First-principles data

[HSE06] tetragonal Ir₂Zr in #141, (001) face, 6.2 Å thick film (remark: doubtful: it includes the strain energy of another functional's geometry): surface energy γ = 2.73 J/m^2
[MACE-MPA-0 (machine-learned potential)] rhombohedral ordered Sn₀.₄Ge₀.₆Se₀.₂Te₀.₈ in #160, (112̄0) face, 6.4 Å thick film: surface energy γ = 0.32 J/m^2